DFT results

Hf8C3N2 (C2/m), neutral hafnium vacancy (next to 3 C and 1 N), simulation box of 26 atoms by r2SCAN -> electronic density of states near the Fermi level (within about 0.4 eV) 0.369 states/eV per atom
CuAu5Mg4 (P4/mmm) by SOGGA (remark: doubtful: it includes the strain energy of another functional's geometry) -> ΔHf -0.46 eV per atom
wurtzite-stannite HgCu2GeS4 (Pmn2_1), tin-for-germanium substitution, 1/4 substitution by HSE06 -> calculated largest eigenvalue gap in the neighborhood of the Fermi level 1.129 eV, calculated occupied-unoccupied gap 1.129 eV [experiment: undoped HgCu2GeS4 (high-temperature orthorhombic, Pmn21): band gap = 1.6 eV]
RhHfGe (P-62m), (10-10) facet, film thickness 17.0 Å by PBEsol -> electron work function 4.00 eV